First-principles data

With HSE06 on r²SCAN+rVV10 geometries, we obtain for the P21/c monoclinic phase of ZrO2 with Ga dopants on 6.25% of cation sites and Ta co-dopants on 6.25% (fully relaxed, single Zr28Ga2Ta2O64 SQS) (remark: not checked against measurements) a ΔE_HOMO relative to the polar Pca2_1 phase, aligned at the anions of 0.03 eV and a conduction-band offset relative to the polar Pca21 phase (anion-aligned) of -0.23 eV.
Calculations on a large island of monatomic height on the (111) surface of Al in Fm-3m, cubic (unreconstructed, Wulff construction at 0 K from the close-packed A (square microfacet) and B (triangular microfacet) steps and the open step along [11-2]) with RPBE on rescaled PBEsol geometries (remark: the same calculation in r2SCAN+rVV10 missed its lab check; not converged with the slab's thickness or the k-mesh) yield an island shape anisotropy (largest width over smallest width) of 1.05, a proportion of the island's total edge length formed by A-type steps of 32 %, a fraction of the island perimeter occupied by B steps of 26 % and a total length of open steps running along [11-2], normalised to the island perimeter of 42 %.
Calculations on Ru(cyclo[CH2CHCHCHCHCH])(CO)3 adsorbed on Al-terminated RuAl(100) with RPBE//rev-vdW-DF2 (remark: the same calculation in rev-vdW-DF2 missed its lab check; some starts fell apart, so it may be short-lived) yield an E_f (vs. Ru(s), CH4(g), H2O(g), H2(g)) of 13.12 eV.
With r2SCAN, we obtain for a neutral C monovacancy (V_C) in WC in P-6m2, hexagonal (remark: not checked against measurements) a formation energy relative to diamond of 2.63 eV.